Simulation summary

Within PET-OMat-S (machine-learned potential), N-site Si in aluminum nitride (F-43m) (substitution level 1/27) is found to have a substitution energy of 8.58 eV.
Within AM05, As-site Se in ordered AlSb0.5As0.5 (P-4m2) (substitution level 1/8) (remark: doubtful: it includes the strain energy of another functional's geometry) is found to have a substitution energy of 0.39 eV.
As-site Sb in zinc-blende aluminum arsenide (substitution level 1/16) was studied in DFT (PBEsol) (remark: doubtful: it includes the strain energy of another functional's geometry), where its substitution energy equals 0.84 eV.
Sn substituting for Pb in Li6PtPb2 (P-62m) (1 in 6) was studied in DFT (PBEsol) (remark: doubtful), where its substitution energy equals -0.25 eV.